First-principles data

A native C interstitial adjacent to an O interstitial defect in 4H-silicon carbide (4H polytype, charge -2, C1 symmetry, local vibrational mode: the 2nd highest of 4 found about its light atoms) was studied in RPBE at r2SCAN's lattice, where its harmonic wavenumber equals 1082 cm-1.
Interstitial Cl in RhSi (Pnma) (Cl takes a site of Si and pushes that atom out, under 1 bar of Cl2, if no compound forms) was studied in r2SCAN+rVV10 on rescaled r2SCAN geometries (remark: not checked against measurements), where its log10 of the solubility in Cl atoms per host atom (100 °C) equals -71.1, its log10 of the solubility in Cl atoms per host atom (400 °C) equals -41.5 and its log10 of the solubility in Cl atoms per host atom (800 °C) equals -27.7.
Within HSE06 on r2SCAN geometries, an O atom (bonded to 1 In, 1 Ga and 1 Zn; 3.16 Å from the defect) at interstitial H (charge -1; as H on metal; nearest metals Zn at 1.6 Å, Zn at 1.8 Å, Zn at 2.9 Å, In at 3.3 Å and Ga at 3.5 Å) in amorphous In-Ga-Zn oxide (In:Ga:Zn = 1:2:1) (remark: such values missed their lab check; a learned potential made the glass; usually not the lowest form at this charge; includes a lasting rearrangement of the glass) is found to have a quadrupole coupling C_Q of ¹⁷O of 5.69 MHz.
Within r2SCAN-D4/SMD//B3LYP-D4, H2F3⁻-mediated Si–N bond breaking in the Si(NHSiH3)2(NH2)-NHSiH3 cluster model of silicon nitride in water (associative pathway, 3 additional explicit waters, etchant concentration 1 mol/L) (remark: this method missed its lab check; probably overstates the barrier, as another protonated group would leave first; ωB97M-V's Si-N barriers are far below those from measured etch rates) is found to have a Gibbs energy barrier at 25 °C (largest rise from the reactants or any minimum reached first) of 38.4 kJ/mol and a log10 of the Eyring rate per bond in s⁻¹ (25 °C, 1 mol/L of etchant) of 6.1.
Within r2SCAN, an O atom (bonded to 3 In and 1 Ga; 3.09 Å from the defect) at an O vacancy (charge 0; the missing O was bonded to 4 In; nearest metals In at 1.6 Å, In at 2.2 Å, In at 2.2 Å, In at 2.6 Å and In at 3.6 Å) in amorphous In-Ga oxide (In:Ga = 2:1) (remark: not checked against measurements; a learned potential made the glass; with the core hole its sign may differ) is found to have an initial-state O 1s binding-energy shift (relative to its element's mean in the defect-free film) of 0.02 eV and an initial-state O 1s binding-energy shift (relative to the same atom without the defect) of 0.05 eV.
Within HSE06 (partly with r2SCAN force constants) + T-matrix and Boltzmann transport, O-site Se in monoclinic hafnia (P21/c, monoclinic) (neutral defect at a three-coordinate O site, Se displaced from the site on relaxation, 1×10²⁰ defects per cm³, isotropic average) (remark: the same calculation in r2SCAN missed its lab check; the host's anharmonic force constants fit less well than usual) is found to have a lattice thermal conductivity at 300 K (free paths limited by boundaries to 20 nm) of 4.52 W/(m K), a lattice thermal conductivity at 300 K (free paths limited by boundaries to 100 nm) of 6.65 W/(m K) and a lattice thermal conductivity at 300 K (free paths limited by boundaries to 1000 nm) of 9.16 W/(m K).
A Ga atom (bonded to 5 O; 2.55 Å from the defect) at an O vacancy (charge +2; the missing O was bonded to 1 In and 2 Ga; nearest metals In at 2.3 Å, Ga at 2.5 Å, Ga at 2.9 Å, Ga at 3.1 Å and Ga at 3.3 Å) in In-Ga-O in the amorphous phase (In:Ga at. ratio 1:5) was studied in LAK on r2SCAN geometries (remark: such values missed their lab check; a learned potential made the glass; includes a lasting rearrangement of the glass), where its quadrupole coupling C_Q of ⁷¹Ga equals 36.2 MHz.
the transition state of the gas-phase protolysis Sc(MeCp)3 + HI → Sc(MeCp)2I + MeCpH (singlet path; MeCpH: 1-methylcyclopentadiene) was studied in ωB97X-D3(BJ), where its Sc-C distance (breaking bond) equals 2.47 Å, its Sc-C Mayer bond order (breaking bond) equals 0.96, its H-I distance (breaking bond) equals 1.68 Å, its H-I Mayer bond order (breaking bond) equals 0.73, its Sc-I distance (forming bond) equals 3.49 Å and its Sc-I Mayer bond order (forming bond) equals 0.22.
Within optB88-vdW//rev-vdW-DF2, surface reaction Al(C2H5)F* → AlF* + C2H5* over Al-terminated D0_23-ZrAl3(110) (remark: this method puts whole depositions too far uphill) is found to have a reaction energy (each species adsorbed separately) of 0.57 eV.
the aqueous cleavage of the Al-As bond of Al(OH)2(H2O)-AsH2 (a cluster model of AlAs) by HCl (3 further explicit waters, etchant at 1 mol/L, its parts already together, direct path with no adduct) was studied in ωB97M-V/SMD//B3LYP-D4 (remark: this method missed its lab check; the metal has fewer neighbors than in many solids, so may react far more easily than its film; the metal may hold too few waters; ωB97M-V's barriers on metals are below measured ones), where its gas-phase electronic part of the Gibbs energy barrier at 25 °C equals 148.0 kJ/mol, its continuum solvation part of the Gibbs energy barrier at 25 °C equals -88.8 kJ/mol, its zero-point part of the Gibbs energy barrier at 25 °C equals -12.1 kJ/mol, its thermal enthalpy part of the Gibbs energy barrier at 25 °C equals -2.7 kJ/mol and its entropic (-TΔS) part of the Gibbs energy barrier at 25 °C equals 6.3 kJ/mol.
gaseous Fe(iPr-amd)2 (name: bis(N,N'-diisopropylacetamidinato)iron) was studied in ωB97M-V//ωB97X-D3(BJ), where its Fe 3d share of the orbital emptied by vertical ionization equals 88 %, its Fe 4s share of the orbital emptied by vertical ionization equals 8 % and its root-mean-square radius of the orbital emptied by vertical ionization equals 1.1 Å.
the gas-phase addition MoO2Cl2 + SiCl(CH3)3 → MoO(Si(CH3)3(O))Cl3 was studied in PW6B95-D3(BJ)//ωB97X-D3(BJ) (remark: not checked against measurements), where its activation enthalpy at 298 K (from separated reactants, singlet path) equals 78.2 kJ/mol.